DFT results

Compound, Case, Functional, Remark, Energy relative to the polar form [meV per 5-atom cell]
α-In2Se3-prototype monolayer GaInSSe2 (top to bottom Se-In-S-Ga-Se), "a polar AbBaC stacking with its lattice relaxed independently, compared with the polar form whose tetrahedral metal is at the bottom", GGA-PBEsol, not checked against measurements, 11.46